orthorhombic AgSc₃Ru₂Te₃ in Imm2, #44
functional: r²SCAN
net magnetic moment μ: 0.00 Bohr magnetons per atom

Mg2SeS in R-3m
functional: r²SCAN
E_form: -1.56 eV atom⁻¹